Simulation summary

copper (Fm-3m), ordered alloy formed by replacing 1 out of every 16 Cu atoms with W, charge-neutral Cu15W supercell (Im-3m) by r2SCAN meta-GGA -> mean a-axis lattice parameter in terms of the host cell 3.610 Å
ruthenium (P63/mmc), ordered alloy formed by replacing 1 out of every 16 Ru atoms with W, charge-neutral Ru15W cell with P-6m2 symmetry by r2SCAN meta-GGA -> mean a-axis lattice parameter in terms of the host cell 2.711 Å, average c-axis length normalized to the host unit cell 4.281 Å
W (Im-3m), ordered alloy with Mn on 1 of 16 W sites, neutral W15Mn cell of symmetry Pm-3m by DFT (PBEsol) (remark: may be of another magnetic state) -> mean a-axis lattice parameter in terms of the host cell 3.137 Å